DFT results

Formula, Space group, Theory, Remark, Static permittivity
Al2 As1 Ga1 N2, P2_1, PBEsol, -, 14.1
C5 Si4 Zr1, P3m1, r2SCAN, doubtful, 14.0